Simulation summary

- TiCo in No. 221, ε_biax = -3% in the (001) plane: DFT-PBEsol (remark: not the ground state) frequency of the lowest Γ-point optical mode (negative values denote imaginary frequencies) 231.4 cm^-1
- In2PAs in No. 115: DFT-r2SCAN frequency of the lowest Γ-point optical mode (negative values denote imaginary frequencies) 64.82 cm^-1
- MgCoTi2O6 in No. 146: rigid-ion Morse (force field) frequency of the lowest Γ-point optical mode (negative values denote imaginary frequencies) 166.5 cm^-1
- rutile GeO2 in P42/mnm, +0.8% biaxial strain in the (001) plane: rigid-ion Morse (force field) frequency of the lowest Γ-point optical mode (negative values denote imaginary frequencies) 218.6 cm^-1